Calculations on magnesium gallium tin nitride (MgGa2SnN4) in Pmn21, #31 with the Bethe-Salpeter equation for an X-ray absorption spectrum (on r²SCAN's bands) (remark: at one of N's 3 sites) yield a BSE absorption cross-section at the first N K-edge peak of 1.50 Mb.

Calculations on calcium scandium telluride (CaSc2Te4) in C2/m, #12 with HSE yield a theoretical Eg^dir of 1.52 eV and a theoretical E_gap with SO coupling of 1.05 eV.

Calculations on the (10-14) surface of Bi2Se in P-3m1 with r²SCAN+rVV10 yield a WF of 4.0 eV.

Calculations on barium oxide (Ba3O) in R-3, #148 with r²SCAN yield a second-largest principal plasma energy ħω_p as a fraction of the largest of 0.84, a solar absorptance of a flat surface of 61 %, a luminous transmittance in daylight (10 nm film) of 64 %, a −ε1/ε2 at 633 nm of 0.00, a 633 nm reflectivity of 31 % and a reflectivity difference ΔR between polarisations at λ = 633 nm of 8 points.

Calculations on CsCeSiSe4 in P212121, #19 with time-dependent r²SCAN yield a main EELS peak energy (TDDFT) of 18.3 eV.

With r²SCAN, we obtain for Mn4Fe2Ga3 in I4/mmm a G of 44 GPa and a Young's modulus of 115 GPa.

With r²SCAN, we obtain for Pd2Au in Immm an enthalpy of formation of -0.1 eV per atom.

With r²SCAN, we obtain for Ca2Si5N8 in Cc, #9 a magnetic moment of 0.0 μB/atom.

Calculations on Ag2ZnGeTe4 in I-4, #82 with r²SCANh yield a theoretical Eg^dir of 0.95 eV, a theoretical E_gap with SO coupling of 0.76 eV, a density ρ of 5.89 g cm⁻³ and an energy above the lowest-energy combination of other phases of -13 meV atom⁻¹.

Calculations on tantalum nickel carbide (Ta4Ni2C) in Fd-3m, #227 with r²SCAN yield an enthalpy of formation of -0.5 eV per atom.

With r²SCAN+rVV10, we obtain for ordered CdTe0.2S0.8(130) in I-4, #82 a surface energy σ of 0.7 J/m².

Calculations on Ta3MnFe8 in R3m with r²SCAN yield a G of 112 GPa and a Young's modulus of 281 GPa.